Computed values

C$_{8}$P$_{4}$Sn$_{4}$Ti$_{15}$W in P3m1 | HISS | average DOS within approximately ±0.4 eV of the Fermi level: 0.269 states/eV per atom
tetragonal YC2 in I4/mmm | MS-PBEl | average DOS within approximately ±0.4 eV of the Fermi level: 0.253 states/eV per atom
PbSi$_{2}$ in P3m1, neutral Si vacancy (V$_{\mathrm{Si}}$) (site 1 of 8), 36-atom cell | DFT-LDA | average DOS within approximately ±0.4 eV of the Fermi level: 0.227 states/eV per atom
AlAuTi in I4mm, Si-on-Al substitution (Si$_{\mathrm{Al}}$), 1 in 9 | SCAN | average DOS within approximately ±0.4 eV of the Fermi level: 0.504 states/eV per atom
Ba2Mg4Sn3Sb in P-4m2, Bi substituting for Sb, 1 in 4 | r2SCAN+SOC (remark: doubtful) | average DOS within approximately ±0.4 eV of the Fermi level: 0.210 states/eV per atom
CrNi$_{5}$Rh$_{2}$ in Pbam | r2SCAN+rVV10 | average DOS within approximately ±0.4 eV of the Fermi level: 1.393 states/eV per atom
C$_{2}$SiZr$_{3}$ in P6$_{3}$/mmc | DFT (PBEsol) | average DOS within approximately ±0.4 eV of the Fermi level: 0.285 states/eV per atom
LaRu2Ga3 in P6/mmm, Zn substituting for Ga, 1 in 18 | DFT (PBEsol) | average DOS within approximately ±0.4 eV of the Fermi level: 0.792 states/eV per atom
ordered Mg$_{0.6}$Zn$_{0.4}$ in C2/m, Al-on-Zn substitution (Al$_{\mathrm{Zn}}$), 1 in 12 | HISS | average DOS within approximately ±0.4 eV of the Fermi level: 0.260 states/eV per atom
N$_{4}$TaZr$_{3}$ in R$\bar{3}$m | r2SCAN meta-GGA | average DOS within approximately ±0.4 eV of the Fermi level: 0.341 states/eV per atom
Fe$_{4}$MnW in F$\bar{4}$3m, neutral W vacancy (V$_{\mathrm{W}}$), 24-atom cell | TM | average DOS within approximately ±0.4 eV of the Fermi level: 0.892 states/eV per atom | electron spin polarization in an energy window around E$_{F}$: -13.29 % | maximum local spin moment: 3.416 μ_B
Mo$_{3}$N$_{6}$TiZr$_{2}$ in P312, neutral Ti-on-Mo antisite defect (Ti$_{\mathrm{Mo}}$) (site 1 of 3), 36-atom cell | r2SCAN+D3(BJ) | average DOS within approximately ±0.4 eV of the Fermi level: 0.322 states/eV per atom